Computed values

With RPBE at r2SCAN's lattice, we obtain for the complex formed by interstitial O and a Si dopant on a Hf site in hafnium oxide in Pca2_1 (C1-symmetric defect with net charge 0) (remark: the structure may be metastable in r2SCAN) an oxygen–oxygen bond distance in the defect centre of 1.443 Å and an average distance between the defect Si atom and 2 neighboring O atoms of 1.765 Å.
With RPBE//rev-vdW-DF2, we obtain for WOF* dissociation to WF* + O* over O-precovered (9.6 nm⁻²), Si-terminated tetragonal WSi2(112) (surface cell area 1.24 nm²) (remark: the surface itself rearranges; the layer rearranges into a lower form than its reference; an adsorbed state may be short-lived; the layer has a lower arrangement that the search missed; the barrier may be too high, as the path starts above the reactants' lowest state; the saddle has no imaginary mode on a rigid slab; the layer rearranges into a higher form than its reference, and a lower one may exist; the search may have missed a lower arrangement of the layer; may include a further rebuilding of the surface; the barrier may be too low, as DFT didn't follow the whole path) an E_a of the reverse step, with the products adsorbed apart as the reference of 1.93 eV.
Calculations on the reaction Si-C + HCl → Si-Cl + H-C of one molecule with one Si-C bond in amorphous SiOC (9 at.% C, no H, modeled as Si42C10O64) (one 1.97 Å bond chosen for a low-energy saddle point, first shell 2 O + 2 C around the attacked Si and 4 Si around the leaving C, whose remaining bonds make angles of 84°, 104° and 129° with that bond) with r2SCAN+rVV10 (remark: not checked against measurements; the glass is a bond-switching model) yield a ΔE(free molecule + empty glass → pre-reaction complex) of -0.34 eV.
With binary-encounter-Bethe (BEB) theory on G0W0 levels//ωB97X-D3(BJ), we obtain for gaseous BCl3(AsH3) (name: (arsine)trichloroboron) (remark: not checked against measurements) a total electron-impact ionization cross section at 12 eV of 0.552 Å², a total electron-impact ionization cross section at 15 eV of 2.81 Å², a total electron-impact ionization cross section at 20 eV of 7.24 Å², a total electron-impact ionization cross section at 30 eV of 13.0 Å², a total electron-impact ionization cross section at 50 eV of 17.2 Å² and a total electron-impact ionization cross section at 70 eV of 17.6 Å².
Calculations on the fourth transition state for breaking the Sc-O bond of Sc(OH)F(H2O)-OSc(OH)2(H2O) by HF2⁻ in water, with Sc(OH)F(H2O)-OSc(OH)2(H2O) as a cluster model of Sc2O3 (3 further explicit waters, etchant at 1 mol/L, a path on which the metal first binds the new group; at this point: Sc-O breaks) with ωB97M-V/SMD//B3LYP-D4 yield a Sc-O Wiberg bond order (bond to the leaving group) of 0.08, an intrinsic atomic orbital partial charge on the central scandium atom of 1.45 e and an IAO atomic charge on the departing O atom of -0.71 e.
Calculations on the reaction H2* → 2 H* on Al/Cu-terminated θ-CuAl2(101) with harmonic transition-state theory on rev-vdW-DF2 (remark: this method missed its lab check on barriers; only an estimate, as no saddle converged) yield a log10(k_f/s⁻¹) at 200 °C of 3.5, a log10(k_f/s⁻¹) at 300 °C of 4.6, a log10(k_f/s⁻¹) at 400 °C of 5.3, a log10 of the reverse rate coefficient in s⁻¹ per surface site at 300 °C, for unit coverages of the reacting species of 3.9 and a log10 of the reaction probability per gas-surface collision at 300 °C of -6.8.
Calculations on the solute Mg on the (110) surface of Mo in Im-3m (unreconstructed, with the step along [1-11], on the vicinal (5 4 -1) surface with terraces 11.5 Å wide, one Mg per 8.1 Å of step) with DFT-PBEsol (remark: the same calculation in r2SCAN+rVV10 missed its lab check) yield an energetic preference for the best step site over the best terrace site (positive for accumulation at steps) of 0.49 eV, a ΔE_step per unit step length (Mg, terrace → step) of -60 meV/Å, a log₁₀ of the step/terrace Boltzmann population ratio per site at 25 °C (lowest-energy site of each, dilute limit) of 8.2, a log₁₀ of the step/terrace Boltzmann population ratio per site at 200 °C (lowest-energy site of each, dilute limit) of 5.2 and a log₁₀ of the step/terrace Boltzmann population ratio per site at 400 °C (lowest-energy site of each, dilute limit) of 3.6.
Calculations on the complex formed by a Zr dopant on a La site and an Al dopant on a La site in hexagonal lanthanum oxide (ground-state configuration in each charge state) with DFT-HSE06 (remark: not checked against measurements) yield a lowest principal value of the elastic dipole tensor for q = +1, E_F = E_VBM (positive = expansive) of -20.6 eV, a P_2 (principal elastic dipole components ordered P_1 ≤ P_2 ≤ P_3, positive = expansive), q = +1, E_F = E_VBM of -15.8 eV and a largest eigenvalue of the defect force-dipole tensor at charge +1, with the Fermi level at the valence band edge (positive when the defect expands the lattice) of 1.7 eV.
Calculations on a suspended (110)-oriented film, 2.94 nm in thickness, of molybdenum disilicide in I4/mmm (thickness: 13 atomic layers, adsorbate: N (ordered, top side only), coverage: 5.6 atoms/nm²) with RPBE on rescaled r2SCAN geometries (remark: not checked against measurements) yield a [E(slab + n N) − E(slab) − (n/2) E(N2)]/n without ZPE of -0.20 eV.
Calculations on the reaction Al-O + H2 → Al-H + H-O of one molecule with one Al-O bond in Al3O3N with an amorphous structure (cleavage of one typical 1.76 Å bond between the attacked Al (bonded to 2 O, 2 N) and O (bonded to 3 Al, at 93° and 137° to the cleaved bond)) with r2SCAN on r2SCAN+rVV10 geometries (remark: not checked against measurements; a learned potential made the glass; the search is unsure in glasses with a metal) yield a ΔE(free molecule + empty glass → pre-reaction complex) of 0.71 eV.
Calculations on an unsupported Ø 0.99 nm nanowire with [010] axial orientation, made of palladium monosilicide in Pnma (longitudinal transport at 300 K, one 18-atom Pd9Si9 unit per period) with DFT-r2SCAN (remark: not checked against measurements) yield a ballistic Landauer conductance at μ − E_F = -0.2 eV of 5.78 G₀, a ballistic Landauer conductance at μ − E_F = -0.1 eV of 5.18 G₀, a ballistic Landauer conductance at μ − E_F = +0.1 eV of 3.26 G₀ and a ballistic Landauer conductance at μ − E_F = +0.2 eV of 4.90 G₀.
With rev-vdW-DF2 with HSE06 band edges, we obtain for a Be dopant on a Cd site in wurtzite cadmium sulfide (atoms exchanged with reservoirs of the pure elements) (remark: not checked against measurements) a defect formation enthalpy with the Fermi energy at midgap of -0.67 eV and a ground-state defect charge for E_F − E_V = E_g/2 of 0.00 e.